## AuSr2P (space group R3m)
evGW0@r2SCAN results
calculated smallest direct gap: 1.143 eV

## NbLu2LiO6 (space group R3)
hybrid DFT (HSE06) results
calculated smallest direct gap: 5.517 eV

## AlGaMgSeS2Te (space group P1)
vdW-DF3-opt2 results
calculated smallest direct gap: 1.964 eV

## AgCuSrSiSSe3 (space group P1), same cell size and shape as SrCuAgGeSSe3
M08-SO results
calculated smallest direct gap: 4.189 eV

## Pt4Ti4Ge3Si (space group Amm2)
DD-RSH-CAM results
calculated smallest direct gap: 1.428 eV

## Na2ZnSnSTe3 (space group Cm)
hybrid DFT (HSE06) results
calculated smallest direct gap: 1.004 eV

## SnSi3Ge4 (space group R3m)
LAK results
calculated smallest direct gap: 0.439 eV

## Zn5MgTe6 (space group P3m1), (10-10) in-plane biaxial strain of +1.6%, no out-of-plane cell relaxation
GW (G0W0@PBEsol) results
calculated smallest direct gap: 1.992 eV